Computed values

* In4Al3As6Sb in Cm, lead substituting for indium (site 1 of 4), sublattice concentration 1/12: HSE06 hybrid DFT (remark: doubtful: it includes the strain energy of another functional's geometry) ΔE_sub 1.62 eV
* BaCrS2 in P4/nmm, (1 0 0) facet, film thickness 4.5 Å: r2SCAN meta-GGA work function φ 3.37 eV
* PtPd9Sn2 in P4/mmm, lead substituting for tin, sublattice concentration 1/8: MACE-MPA-0 (machine-learned potential) ΔE_sub 0.94 eV
* BaAuGe in P213, Cd substituting for Au, 1 in 8: HSE06 hybrid DFT ΔE_sub 0.78 eV
* Ni9Zn2Sb in P4/mmm, lead substituting for antimony, sublattice concentration 1/4: r²SCAN+rVV10 average DOS within approximately ±0.4 eV of the Fermi level 0.752 states/eV per atom, spin polarization near the Fermi level -48.49 %, net magnetic moment of the simulation cell (spin only) 12.17 μ_B, maximum local spin moment 0.554 μ_B
* LaIr2GeSi in I4mm: PET-OMAD-S (machine-learned potential) (remark: without LO-TO splitting) top zone-centre optical mode 377 cm⁻¹
* La2CuZnSi2 in P-6m2, (11-20) facet, film thickness 8.3 Å: HSE06 hybrid DFT (remark: doubtful: it includes the strain energy of another functional's geometry) γ_surf 1.30 J/m2
* MnCoAlB2 in Amm2, (0 1 0) facet, film thickness 5.8 Å: HSE06 hybrid DFT work function φ 4.86 eV
* half-Heusler LuPtSb, (1 1 0) facet, film thickness 9.1 Å: MACE-MPA-0 (machine-learned potential) γ_surf 1.09 J/m2
* CrCo5 in Amm2, (0 1 0) facet, film thickness 3.7 Å: DFT (PBEsol) (remark: doubtful) work function φ 4.51 eV
* Y2Sc2GeBiTe2 in P2/m: r²SCAN+SOC average volume per atom 27.3 Å^3/atom
* GaAl5As6 in P2, neutral aluminum vacancy (site 3 of 3), 24-atom host supercell, chemical potentials taken from the elemental phases: DFT (PBEsol) (remark: doubtful: it relaxed to a cell whose proportions differ from the given one's by over 8%) formation energy 3.78 eV